Calculated properties

* extra hydrogen atom in an interstitial position near the boundary between Al2O3 (amorphous) and In2O3(001) (bixbyite), 2.1 Å inside a-Al2O3 from interface 1, coordinated by 1 O (q = +1) or 1 Al (q = -1): TASK (remark: one site in one model; shallow levels aren't counted) thermodynamically stable charge state for all Fermi levels in the gap of bixbyite In2O3 1 e